r2SCAN predicts that interstitial H in amorphous InGaZnO4 (cooled at 3 K/ps) (charge -1, with H bonded to Ga at 1.58 Å, Zn at 2.01 Å, and 2.41 Å from the nearest O) (remark: a learned potential made the glass; this method's wavenumbers just missed their lab check) has a highest-frequency H vibrational mode (harmonic) of 1865 1/cm and a Bader net charge on hydrogen of -0.42 e.
r²SCAN-D4//ωB97X-D3(BJ) predicts that the product complex of the gas-phase silylation Cu(Me-amd) + SiH4 → Cu(SiH3) + HMe-amd (singlet; HMe-amd: N,N'-dimethylacetamidine, Me-amd: N,N'-dimethylacetamidinate) (remark: not checked against measurements) has an enthalpy change from the free reactants at 298 K of -177.8 kJ/mol.
rev-vdW-DF2 gives an adlayer of CH on Al/Sc-terminated Al3Sc(111) (1.16 nm² cell) a work function at a coverage of 0.9 per nm² of 4.45 eV, an average Bader charge per adsorbate at a coverage of 0.9 nm⁻² of -1.81 e, a work function at a coverage of 3.4 per nm² of 3.91 eV and an average Bader charge per adsorbate at a coverage of 3.4 nm⁻² of -2.20 e.
r²SCAN+rVV10 predicts that the reaction SiH2Cl* → SiH2* + Cl* (decomposition of an adsorbed fragment; the group's Cl moves to a surface Si atom that is three or more bonds from its site, and its Si atom bonds to a surface Si atom that is two bonds from its site) at the two atoms of one dimer (Si-SiH2Cl and Si-Cl) on otherwise clean Si(001)-2×1 with an in-plane strain of +1.5% (2.44 nm² surface cell) (remark: a bare dimer is flat rather than buckled in some state; on this stretched face a flat dimer may be lower) has a R(Cl-Si) in the transition-state geometry, new bond of 2.31 angstrom, a d(Si–Si) at the TS (bond formed) of 3.15 angstrom, a transition-state interatomic distance of the Si–Cl bond broken in the reaction of 2.56 angstrom and a minimum possible magnitude of the imaginary frequency at the saddle point of 194 1/cm.